DFT results

- rhombohedral Al₃InO₆ (R3, #146): DFT (r2SCAN) lowest zone-center optical phonon frequency (negative if imaginary) 182.5 1/cm
- Hg6S5Se (P-3m1): MACE-MPA-0 (machine-learned potential) lowest zone-center optical phonon frequency (negative if imaginary) -132.5 1/cm
- rhombohedral As₃Ga₅PSb (R3m, #160): GFN1-xTB (tight binding) lowest zone-center optical phonon frequency (negative if imaginary) 25.61 1/cm
- Al2InGa3As6 (P31m), -0.8% biaxial strain in the (0001) plane: MACE-MPA-0 (machine-learned potential) lowest zone-center optical phonon frequency (negative if imaginary) 59.59 1/cm